First-principles data

organosilicate glass (SiCOH) with one methyl group to each Si (modelled as Si22C22O33H66), one H2O molecule, at one cell's lowest site, centred 2.29 Å from the nearest atom of the undisturbed glass, closest contact H to O 2.09 Å by rev-vdW-DF2 on r²SCAN+rVV10 geometries (remark: not checked against measurements; the glass is a bond-switching model) -> solution energy (from the free gas, negative if bound) -0.40 eV
cubic Mo3Al (space group Pm-3n, no. 223), bound O–vacancy pair, with the vacancy on the Al site,, O coordinated by 4 Mo, vacancy formation energy included, O from H2O releasing H2, removed Al referenced to elemental Al by RPBE on rescaled r²SCAN geometries (remark: not checked against measurements) -> solution energy (without zero-point energy) 4.60 eV, solution energy (with zero-point energy from r2SCAN) 4.39 eV
a-BN (sp²), one Ar atom, lowest-energy site in one cell, centered 3.17 Å from the nearest atom of the pristine glass, shortest contact Ar–B 3.17 Å by r²SCAN on r²SCAN+rVV10 geometries (remark: not checked against measurements; the glass is a bond-switching model) -> solution energy (from the free gas, negative if bound) -0.11 eV
Si4O5N2 with an amorphous structure, one Ne atom, lowest-energy site in one cell, centered 2.91 Å from the nearest atom of the pristine glass, shortest contact Ne–O 2.93 Å by rev-vdW-DF2 on r²SCAN+rVV10 geometries (remark: not checked against measurements; a learned potential made the glass) -> solution energy (from the free gas, negative if bound) -0.10 eV
hexagonal TaN (space group P-62m, no. 189), bound O–vacancy pair, with the vacancy on the N site,, oxygen absorbed from gaseous O2 at a site bordered by 5 Ta, counting the cost of creating the vacancy by moving one N to its elemental phase by PBEsol on rescaled r²SCAN geometries (remark: not checked against measurements) -> solution energy (without zero-point energy) -0.49 eV, solution energy (with zero-point energy from r2SCAN) -0.45 eV
reduced-density amorphous SiO2, one Cl2 molecule, lowest-energy site in one cell, centered 3.24 Å from the nearest atom of the pristine glass, shortest contact Cl–O 3.18 Å by r²SCAN+rVV10 (remark: not checked against measurements; the glass is a bond-switching model) -> solution energy (from the free gas, negative if bound) -0.48 eV, zero-point correction to the solution energy 0.02 eV
one In interstitial in FSG (SiOF) with 7% F, q = +1, midgap Fermi level, mean over the most stable site in each supercell by r²SCAN+rVV10 on r²SCAN geometries (remark: not checked against measurements; the glass is a bond-switching model) -> solution energy (against bulk In) 0.20 eV, solution energy (against a free In atom) -2.44 eV
hexagonal Ti2AlC (space group P63/mmc, no. 194), Si_Ti by PBEsol on r²SCAN geometries (remark: not checked against measurements) -> solution energy (against bulk Si and bulk Ti) 2.57 eV
hexagonal HfB2 (space group P6/mmm, no. 191), Ru_B, chemical potentials bounded by the elemental phases or spontaneous vacancy formation, competing compounds not considered by optB86b-vdW on r²SCAN geometries (remark: not checked against measurements; may not be converged with the cell's size) -> solution energy (Hf-rich, Ru from bulk Ru) 4.54 eV, solution energy (B-rich, Ru from bulk Ru) 6.10 eV
cubic Rh (space group Fm-3m, no. 225), one hydrogen atom captured by a single vacancy, H coordination: 3 Rh, incl. E_f(vacancy), H source: H2 gas by DFT (r2SCAN) (remark: not checked against measurements) -> solution energy (without zero-point energy) 1.59 eV, solution energy (with zero-point energy) 1.63 eV
fluorosilicate glass (SiOF) with 7% F (modelled as Si36F8O68), one HF molecule, at one cell's lowest site, centred 2.51 Å from the nearest atom of the undisturbed glass, closest contact H to F 1.76 Å by rev-vdW-DF2 on r²SCAN+rVV10 geometries (remark: not checked against measurements; the glass is a bond-switching model) -> solution energy (from the free gas, negative if bound) -0.32 eV
In_i in amorphous Si4O5N2, q = +1, midgap Fermi level, mean over the most stable site in each supercell by DFT (r2SCAN) (remark: not checked against measurements; a learned potential made the glass) -> solution energy (against bulk In) 0.61 eV, solution energy (against a free In atom) -1.79 eV
tetragonal TiAl3 (space group I4/mmm, no. 139), Zr_Ti, chemical potentials bounded by the elemental phases or spontaneous vacancy formation, competing compounds not considered by DFT (r2SCAN) (remark: not checked against measurements) -> solution energy (Ti-rich, Zr from bulk Zr) -0.07 eV, solution energy (Al-rich, Zr from bulk Zr) -1.81 eV
Ta_i in amorphous Ta50N32O18, geometry-optimized from the largest cavities, site average by RPBE on r²SCAN geometries (remark: not checked against measurements; a learned potential made the glass) -> solution energy (against bulk Ta) 0.32 eV
cubic OsAl (space group Pm-3m, no. 221), bound N–vacancy pair, with the vacancy on the Os site,, N coordination: 2 Al + 3 Os, incl. E_f of the Os vacancy, μ_N from N2(g), μ_Os from elemental Os by RPBE on rescaled r²SCAN geometries (remark: not checked against measurements) -> solution energy (without zero-point energy) 2.18 eV, solution energy (with zero-point energy from r2SCAN) 2.21 eV
amorphous organosilicate dielectric (SiCOH) averaging 0.33 methyl groups per silicon atom (simulated as Si30C10O55H30), one triplet O2 molecule, lowest-energy site in one cell, centered 2.71 Å from the nearest atom of the pristine glass, shortest contact O–H 2.76 Å by r²SCAN on r²SCAN+rVV10 geometries (remark: not checked against measurements; the glass is a bond-switching model; the search can miss sites where the gas takes an electron or reacts) -> solution energy (from the free gas, negative if bound) -0.08 eV
IrO2 (space group P42/mnm), Ru on O's site, rich limits set by the pure elements or spontaneous vacancies, ignoring other compounds by PBEsol on r²SCAN geometries (remark: not checked against measurements) -> solution energy (Ir-rich, Ru from bulk Ru) 5.47 eV, solution energy (O-rich, Ru from bulk Ru) 6.80 eV
cubic NiAl (space group Pm-3m, no. 221), C_i, minimum-energy position, for CH4 decomposing to dissolved C and free H2 by r²SCAN+rVV10 on rescaled r²SCAN geometries (remark: not checked against measurements) -> solution energy (without zero-point energy) 4.37 eV, solution energy (with zero-point energy from r2SCAN) 3.82 eV
Co_i in amorphous TiO2, q = +3, midgap Fermi level, mean over the most stable site in each supercell by r²SCAN+rVV10 on r²SCAN geometries (remark: not checked against measurements; a learned potential made the glass) -> solution energy (against bulk Co) -1.59 eV, solution energy (against a free Co atom) -6.48 eV
In_i in amorphous SiO2, q = +2, midgap Fermi level, mean over the most stable site in each supercell by r²SCAN+rVV10 on r²SCAN geometries (remark: not checked against measurements; a learned potential made the glass) -> solution energy (against bulk In) 3.39 eV, solution energy (against a free In atom) 0.74 eV
tetragonal CuAl2 (space group I4/mcm, no. 140), Rh_Cu, chemical potentials bounded by the elemental phases or spontaneous vacancy formation, competing compounds not considered by optB86b-vdW on r²SCAN geometries (remark: not checked against measurements) -> solution energy (Cu-rich, Rh from bulk Rh) -1.54 eV, solution energy (Al-rich, Rh from bulk Rh) -2.02 eV
hexagonal Ru (space group P63/mmc, no. 194), Si_Ru by optB86b-vdW on r²SCAN geometries (remark: not checked against measurements) -> solution energy (against bulk Si) -0.44 eV
amorphous silicon oxycarbide with 9% C and no H (modelled as Si42C10O64), one N2 molecule, at one cell's lowest site, centred 3.26 Å from the nearest atom of the undisturbed glass, closest contact N to O 3.16 Å by r²SCAN on r²SCAN+rVV10 geometries (remark: not checked against measurements; the glass is a bond-switching model; for the intact gas, which may also react with the glass) -> solution energy (from the free gas, negative if bound) -0.09 eV
Ta2N (space group P-31m), Ti on Ta's site by DFT (r2SCAN) (remark: not checked against measurements) -> solution energy (against bulk Ti and bulk Ta) -0.93 eV
TiSi2 (space group Cmcm), interstitial O, most stable site, O next to 2 Si and 2 Ti, O taken from H2O with release of H2 by r²SCAN+rVV10 on rescaled r²SCAN geometries (remark: not checked against measurements) -> solution energy (without zero-point energy) 1.73 eV, solution energy (with zero-point energy from r2SCAN) 1.52 eV
one Ir interstitial in FSG (SiOF) with 7% F, q = +2, midgap Fermi level, mean over the most stable site in each supercell by HSE06 on r²SCAN geometries (remark: not checked against measurements; the glass is a bond-switching model) -> solution energy (against a free Ir atom) 0.55 eV
Nb_i in amorphous Ti42C17N41, geometry-optimized from the largest cavities, site average by RPBE on r²SCAN geometries (remark: not checked against measurements; a learned potential made the glass) -> solution energy (against bulk Nb) -0.69 eV
amorphous TiO2, one Ne atom, at one cell's lowest site, centred 2.27 Å from the nearest atom of the undisturbed glass, closest contact Ne to O 2.43 Å by rev-vdW-DF2 on r²SCAN+rVV10 geometries (remark: not checked against measurements; a learned potential made the glass) -> solution energy (from the free gas, negative if bound) 0.40 eV
cubic Co (space group Fm-3m, no. 225), one oxygen atom captured by a single vacancy, ferromagnetic state, 5-fold Co-coordinated O, including the cost of creating the vacancy, H2O as O source and H2 as by-product by PBEsol on rescaled RPBE geometries (remark: not checked against measurements) -> solution energy (without zero-point energy) 3.18 eV, solution energy (with zero-point energy from RPBE) 2.96 eV
Cu_i in amorphous Y2Si2O7, q = +2, midgap Fermi level, mean over the most stable site in each supercell by PBEsol on r²SCAN geometries (remark: not checked against measurements; a learned potential made the glass; the glass settled further in some cells) -> solution energy (against bulk Cu) 2.46 eV, solution energy (against a free Cu atom) -1.61 eV
an extra Ga atom in organosilicate glass (SiCOH) with one methyl group to three Si, charge +1, Fermi level at mid-gap, mean over cells' lowest sites by DD-PBE0 on r²SCAN geometries (remark: not checked against measurements; the glass is a bond-switching model) -> solution energy (against a free Ga atom) -1.83 eV
cubic WN (space group Pm-3m, no. 221), Co_N by optB86b-vdW on r²SCAN geometries (remark: not checked against measurements) -> solution energy (against bulk Co and N2) 3.00 eV